{"formula": "YScMg", "sg": "I4mm, tetragonal", "xc": "PBEsol", "c-axis resistivity scaling figure of merit (ρ0λ) [10⁻¹⁶ Ω m²]": 27.31}